According to EAM (force field), the (10-10) face of Co3 Fe3 Ni1 Pd2 (P31m) (15.4 Å film) has a surface energy of 1.90 J/m².
According to PBE+D3(BJ), the (0001) face of Ba1 Sn3 (P6₃/mmc) (5.4 Å film) has a surface energy of 0.56 J/m².